Simulation summary

We ran HSE on a neutral Si vacancy in In2GeSiO7 (Cm) (44-atom cell) and found that its average outward breathing displacement of the defect's nearest neighbours is -0.210 Å and its maximum displacement of a host atom from its unrelaxed position is 1.165 Å.

We ran r²SCAN on v(Ge)⁰ (site 7 of 9) in Ge9Si2C (P3m1, No. 156) (48-site supercell) and found that its average outward breathing displacement of the defect's nearest neighbours is -0.013 Å and its maximum displacement of a host atom from its unrelaxed position is 0.458 Å.

When Ga(Sb)⁰ (site 3 of 3) in AlGa5P3Sb3 (Pmm2, No. 25) (24-site supercell) is calculated with r²SCAN, the average outward breathing displacement of the defect's nearest neighbours is -0.124 Å and the maximum displacement of a host atom from its unrelaxed position is 0.134 Å.